First-principles data

DFT-PBEsol gives Co (Fm-3m, No. 225) (stretched along [100], otherwise unconstrained) (remark: past the first instability in PBEsol) a volumetric strain at a tensile strain of 30% of 15.5 %, a volumetric strain at a tensile strain of 32.5% of 16.8 %, a volumetric strain at a tensile strain of 35% of 18.3 %, a volumetric strain at a tensile strain of 37.5% of 20.0 %, a volumetric strain at a tensile strain of 40% of 21.8 % and a volumetric strain at a tensile strain of 42.5% of 23.4 %.
DFT (r2SCAN) gives SiO2 (P41212, No. 92) (α-cristobalite, shear on (011) along [100], other stresses relaxed) a volumetric strain at a shear strain of 1.4% of 0.0 %, a volumetric strain at a shear strain of 3.5% of -0.1 %, a volumetric strain at a shear strain of 7% of -0.9 %, a volumetric strain at a shear strain of 10.5% of -2.0 %, a volumetric strain at a shear strain of 14% of -3.3 % and a volumetric strain at a shear strain of 17.5% of -4.7 %.